Simulation summary

a 5-layer stack of WSe2 in AbA BcB CbC AcA CaC stacking (stacking listed bottom to top, anions in uppercase) was studied in LDA (remark: not checked against measurements; the LDA lacks long-range dispersion), where its interlayer adhesion energy per interface equals 12.94 meV Å⁻².
Within LDA, a 5-layer stack of WS2 in AbA CaC AbA BcB CaC stacking (stacking listed bottom to top, anions in uppercase) (remark: not checked against measurements; the LDA lacks long-range dispersion) is found to have an interlayer adhesion energy per interface of 12.09 meV Å⁻².